Calculated properties

[r2SCAN] intermetallic Y4Pd3Cu (Pmm2, #25), neutral Pd self-interstitial (Pd_i), 32-atom cell, from the pure elements: energy of formation = -0.18 eV
[SOGGA11] intermetallic TiV2Cr (P4/mmm, #123), neutral Cr antisite on the Ti site (Cr_Ti), 32-atom cell, from the pure elements (remark: doubtful: it includes the strain energy of another functional's geometry): energy of formation = -0.35 eV
[MS-PBEl] Mo3ReS5Se3 (Cm), neutral S vacancy (site 5 of 5), 24-atom cell, from the pure elements (remark: doubtful: it includes the strain energy of another functional's geometry): energy of formation = 2.75 eV
[LDA] tantalum niobium vanadium nitride (Ta2NbVN4) (Pmm2, #25), neutral Nb antisite on the vanadium site (Nb_V), 32-atom cell, from the pure elements (remark: doubtful: it includes the strain energy of another functional's geometry): energy of formation = -0.45 eV
[r2SCAN] barium niobium titanium oxide (Ba3NbTi2O9) (P-3m1, #164), neutral Nb antisite on the Ba site (NbBa) (site 1 of 2), 30-atom cell, from the pure elements: energy of formation = 5.71 eV
[PBEsol] MgNiSi (P4/nmm), neutral Mg interstitial, 48-atom cell, from the pure elements (remark: doubtful: a label or description may not fit the structure that was computed): energy of formation = 1.11 eV
[PBEsol] ordered Ga0.4Al0.6As0.6Sb0.4 (Imm2, #44), neutral Al antisite on the Ga site (AlGa) (next to 4 As), 30-atom cell, from the pure elements: energy of formation = -0.24 eV
[HSE06] intermetallic Ru3CoRh2Al6 (Cmmm, #65), neutral vacant Ru site (VRu) (site 1 of 2), 36-atom cell, from the pure elements (remark: doubtful: it includes the strain energy of another functional's geometry): energy of formation = 2.19 eV
[HSE06] ordered W0.5Mo0.5Al (P4mm, #99), neutral vacant W site (VW), 32-atom cell, from the pure elements (remark: doubtful: it includes the strain energy of another functional's geometry): energy of formation = 2.91 eV
[SCAN+rVV10] intermetallic Ti12InSn3 (Pmmm, #47), neutral vacant Ti site (VTi) (site 3 of 5), 32-atom cell, from the pure elements (remark: doubtful: it includes the strain energy of another functional's geometry): energy of formation = 2.01 eV
[optPBE-vdW] intermetallic ZrPt6Al (P4/mmm, #123), neutral vacant Pt site (VPt) (next to 4 Al and 8 Pt), 32-atom cell, from the pure elements (remark: doubtful: it includes the strain energy of another functional's geometry): energy of formation = 1.11 eV
[HSE06] intermetallic Mg7Au (Fm-3m, #225), neutral Au antisite on the Mg site (AuMg) (next to 2 Au and 10 Mg), 64-atom cell, Au-rich (remark: doubtful: it includes the strain energy of another functional's geometry): energy of formation = -1.27 eV
[HSE06] gold gallium antimonide (Au2Ga2Sb) (P6_3/mmc, #194), neutral Au antisite on the Sb site (AuSb), 30-atom cell, from the pure elements (remark: doubtful: it includes the strain energy of another functional's geometry): energy of formation = 0.06 eV
[r2SCAN] RuCo2Ni (P4/mmm), neutral Ru vacancy, 32-atom cell, from the pure elements: energy of formation = 1.68 eV
[r2SCAN] magnesium cadmium zinc selenide (Mg2Cd3ZnSe6) (Cm, #8), neutral vacant Mg site (VMg) (site 2 of 2), 36-atom cell, from the pure elements: energy of formation = 5.37 eV
[HSE06] intermetallic NbMo2Pt4Al4 (Cm, #8), neutral vacant Pt site (VPt) (next to 2 Al, 2 Mo, 2 Nb and 6 Pt), 33-atom cell, from the pure elements (remark: doubtful: it includes the strain energy of another functional's geometry): energy of formation = 2.72 eV
[HSE06] intermetallic ZrCuGa (P-6m2, #187), neutral Ga antisite on the Zr site (GaZr) (site 2 of 2), 36-atom cell, from the pure elements (remark: doubtful: it includes the strain energy of another functional's geometry): energy of formation = 2.05 eV
[PBEsol+D3(BJ)] intermetallic Ga2Al (P4/mmm, #123), neutral vacant Ga site (VGa), 54-atom cell, Ga-rich: energy of formation = 0.64 eV
[r2SCAN+SOC] ZrMoSeTe3 (P3m1), neutral Zr vacancy, 24-atom cell, from the pure elements (remark: doubtful: it includes the strain energy of another functional's geometry): energy of formation = 4.06 eV
[r2SCAN+D3(BJ)] Zr2Br5Cl (Amm2), neutral Zr vacancy, 32-atom cell, from the pure elements: energy of formation = 1.88 eV
[PBEsol] intermetallic Mg2NiGa8 (P4/mmm, #123), neutral vacant Mg site (VMg), 33-atom cell, from the pure elements: energy of formation = 0.43 eV
[LDA] tantalum vanadium germanide (TaVGe) (P4/nmm, #129), neutral vacant Ge site (Va_Ge), 24-atom cell, from the pure elements (remark: doubtful: it includes the strain energy of another functional's geometry): energy of formation = 3.79 eV
[PBEsol] ordered CuIn0.5Al0.5O2 (Pmma, #51), neutral vacant O site (VO) (next to 2 Al, 1 Cu and 1 In), 32-atom cell, from the pure elements: energy of formation = 3.82 eV
[r2SCAN] Hf2V3Pt (R-3m), neutral Pt-on-Hf antisite, 24-atom cell, from the pure elements: energy of formation = 0.51 eV
[HSE06] intermetallic Ba2CuGa3Al4 (P-4m2, #115), neutral vacant Ga site (VGa) (5-fold site), 30-atom cell, from the pure elements (remark: doubtful: it includes the strain energy of another functional's geometry): energy of formation = 1.76 eV
[PBEsol] In5GaP3As3 (Cm), neutral In vacancy (site 4 of 5), 36-atom cell, from the pure elements (remark: doubtful): energy of formation = 3.83 eV
[PBEsol] cesium calcium selenide (Cs2CaSe2) (C2/c, #15), neutral vacant Ca site (VCa), 30-atom cell, from the pure elements: energy of formation = 5.65 eV
[PET-OMAD-S (machine-learned potential)] TaMoSSe3 (P3m1, #156), neutral vacant Ta site (VTa) (next to 3 S and 3 Se), 48-atom cell, from the pure elements (remark: doubtful: it includes the strain energy of another functional's geometry): energy of formation = 4.56 eV
[PBEsol] MgZn5S5Te (P3m1, #156), neutral S antisite on the Te site (STe), 48-atom cell, from the pure elements: energy of formation = -1.33 eV
[r2SCAN+D3(BJ)+SOC] intermetallic VWIr2 (P4/mmm, #123), neutral vacant W site (Va_W), 32-atom cell, from the pure elements (remark: doubtful: it includes the strain energy of another functional's geometry): energy of formation = 3.01 eV
[HSE06] TaWMo6 (P4/mmm), neutral Ta-on-Mo antisite (site 3 of 3), 32-atom cell, from the pure elements (remark: doubtful: it includes the strain energy of another functional's geometry): energy of formation = -0.27 eV
[PET-OMat-S (machine-learned potential)] ordered Sn0.0625Ge0.875Si0.0625 (P3m1, #156), neutral Si antisite on the Sn site (SiSn), 64-atom cell, from the pure elements: energy of formation = -0.24 eV